Calculated properties

With ωB97X-D3(BJ), we obtain for gaseous Hf(SiH3)(NMe2)3⁻ (doublet, anion of: tris(dimethylamido)(silyl)hafnium) (remark: the ion is at best metastable) a lowest Hirshfeld spin population on one dimethylamido ligand of 0.04 and a highest Hirshfeld spin population on one dimethylamido ligand of 0.07.